Computed values

crystal	space group	system	functional	remark	result
ordered Hf0.5Zr0.5O2	Pc	tantalum atom occupying a hafnium lattice site, total magnetic moment 1 μB for q = 0 and 2 μB for q = -1	r²SCAN + one-dimensional multiphonon theory with HSE06 coupling	from an extrapolated curve; such values missed their lab check badly, and real capture can be far faster	direct multiphonon capture cross-section at 300 K (electron capture at charge 0) 1.2e-15 cm²
gaseous GaMe(SiMe3)	-	name: methyl(trimethylsilyl)gallium	binary-encounter-Bethe (BEB) theory on G0W0 levels//ωB97X-D3(BJ)	not checked against measurements	electron-impact ionization rate coefficient (Maxwellian electrons, kT = 2 eV) 1.3e-15 m³/s; electron-impact ionization rate coefficient (Maxwellian electrons, kT = 3 eV) 7.1e-15 m³/s; electron-impact ionization rate coefficient (Maxwellian electrons, kT = 5 eV) 3.6e-14 m³/s; electron-impact ionization rate coefficient (Maxwellian electrons, kT = 10 eV) 1.6e-13 m³/s
a shorted capacitor of polar (Pca21) Hf0.5Zr0.5O2 (001) between O-ended IrO2(100) electrodes	-	8 cation planes thick, ordered alloy, rutile IrO2 strained to fit the film, abrupt single-domain model, polarization counted from cubic fluorite, with 1 O added for each outermost cation at its top interface, polarized away from the top interface	TASK on r²SCAN+rVV10 geometries	not checked against measurements; the film became distorted at an interface; the reference film became distorted at an interface	shift of the top interface's electron barrier from the stoichiometric interface's 0.30 eV
RuSi (ruthenium monosilicide)	Pm-3m	scandium atom occupying a silicon lattice site	PBEsol on r²SCAN geometries	not checked against measurements	solution energy (against bulk Sc and bulk Si) -0.70 eV
amorphous oxide with a metal composition of In:Ga:Zn = 2:1:1	-	O atom (bonded to 2 Ga and 1 Zn; to 2 Ga and 2 Zn without the defect; 2.27 Å from the defect) at an O vacancy holding two H (charge 0; as two H on metals; the missing O was bonded to 1 In, 2 Ga and 1 Zn; nearest metals Ga at 1.7 Å, Zn at 1.8 Å, In at 2.2 Å, Ga at 3.1 Å and In at 3.7 Å)	r²SCAN	such values missed their lab check; a learned potential made the glass	quadrupole coupling C_Q of ¹⁷O 4.95 MHz; field-gradient asymmetry η 0.54
alpha-Al2O3	R-3c	Ge on Al's site next to interstitial O, charge 0, spin 1/2, about C1 symmetry, nucleus: O with 4 Al at 1.82 to 1.99 Å, 2.16 Å from the atom with the most spin	HSE06	this charge is never the stable one	isotropic ¹⁷O hyperfine coupling a -30.0 MHz; axial ¹⁷O hyperfine coupling b (A∥ = a + 2b) -7.90 MHz; quadrupole coupling eQVzz/h of ¹⁷O 2.08 MHz; field-gradient asymmetry η 0.72; net spin on the atom (in its Voronoi cell) 0.043 electrons; net s spin on the atom (in its PAW sphere) 0.004 electrons
C	Fd-3m	Sc on C's site, charge 0, spin 1/2, about Cs symmetry, nucleus: C with 3 C at 1.46 to 1.51 Å and 1 Sc at 1.86 Å, with the most spin, mean of 2 alike	PBEsol on HSE06 geometries	-	isotropic ¹³C hyperfine coupling a 23.6 MHz; axial ¹³C hyperfine coupling b (A∥ = a + 2b) 33.8 MHz; net spin on the atom (in its Voronoi cell) 0.263 electrons
aqueous conversion of [Ta(C6H5O)(OH)5]⁻ (octahedral, singlet, ligand bound by 1 phenolic O) to [TaO(C6H5O)(OH)3]⁻ (square pyramidal, singlet, ligand bound by 1 phenolic O)	-	balanced by liquid water; ligand, in any protonation state: phenolate	ωB97M-V/SMD//B3LYP-D4 with no outer waters	not checked against measurements	standard Gibbs energy change at 25 °C 4.0 kJ/mol